Computed values

Crystal  Case  Functional  Mean bond length of Bi to its host neighbors in the outermost layer, with that site's H taken off [Å]
hydrogen-covered germanium (001) 2×1 surface  neutral Bi atom on Ge's site, 1.28 nm² surface cell  r2SCAN+rVV10  2.76